Calculated properties

According to r2SCAN+rVV10, a 3-atom Sb cluster on bare C54-TiSi₂(001) (lowest form found, including any reaction with the surface) (remark: it reacts with the surface, and a lower structure may well be missing; the thin slab distorts; the surface is metastable, as it has a lower form) has a minimum Sb–Sb distance within the cluster of 3.08 angstrom, a d_min(Si_surf) of 2.55 angstrom, a Q_Bader of the cluster of -1.06 e, a Hirshfeld-partitioned net spin moment on the supported cluster of 0.0 μ_B and an E_adh (vs. isolated cluster at its as-adsorbed geometry, positive if bound) of 9.09 eV.